Compound, Space group, Functional, Result
BaSr2Ta3O9, Cmmm, MACE-MPA-0 (machine-learned potential), Voigt–Reuss–Hill shear modulus 70.94 GPa; Hill-averaged Young's modulus 187.5 GPa; Poisson's ratio from the Hill-averaged bulk and shear moduli 0.322; vL (polycrystal) 5.765 km/s; S-wave velocity of the polycrystalline material 2.956 km/s; Debye temperature derived from elastic moduli 412.7 K
SrCoSiO4, Pnma, DFT (r2SCAN), magnetization M 0.0 Bohr magnetons per atom